First-principles data

r²SCAN gives cubic cesium lead tribromide a theoretical density of 4.603 g cm⁻³, a mean nearest-neighbour distance of 3.214 Å, a lattice constant a of 5.936 Å and a mean distance between the lead site and the 6 closest atoms of 2.968 Å. In experiments on CsPbBr3 (Pm-3m), a = 5.874 Å (cubic perovskite). In experiments on CsPbBr3 (orthorhombic, Pnma), the density is 4.86 g/cm³.
r²SCAN gives Ga3AlO6 [R3] an electron band mass of 0.30 m₀.
MACE-MPA-0 (machine-learned potential) predicts that monoclinic Ge2HfSi6Ti3 [P2] (+1.5% biaxial strain in the (001) plane, other dimensions held) has an E_strain of 6.895 meV per atom and an average of the two in-plane principal stresses (tension taken as positive) of 4.655 GPa.
PET-OMAD-S (machine-learned potential) gives trigonal Pb4SSe2Te [P3m1] a volume of 36.0 Å^3/atom.
PBE+D3(BJ) gives trigonal platinum(IV) sulfide [P-3m1] an incompressibility of 63 GPa.
r²SCAN gives benitoite-type BaO9Si3Ti (-0.5% biaxial strain in the (10-10) plane) an E_strain of 0.547 meV per atom and an average of the two in-plane principal stresses (tension taken as positive) of -1.168 GPa.
r²SCAN predicts that orthorhombic AsRu2S [Pmm2] has an average DOS within approximately ±0.2 eV of the Fermi level of 0.486 states/eV per atom and a ⟨v_F⟩ of 3.696 10⁵ m/s.
r2SCAN+D3(BJ) predicts that trigonal NbS2Se2Ta [P3m1] has a heat of formation of -1.10 eV per atom.